According to DFT (r2SCAN), tetragonal Zr2TiNbO (space group P4/mmm) has a C_abs/V of a small sphere in water (400–700 nm) of 16 μm²/μm³ and a C_abs/V of a small sphere in water (700–1350 nm) of 4.6 μm²/μm³.
At the DFT (r2SCAN) level, CaCu5-type SrCu5 shows a C_abs/V of a small sphere in water (400–700 nm) of 28 μm²/μm³ and a C_abs/V of a small sphere in water (700–1350 nm) of 3.6 μm²/μm³.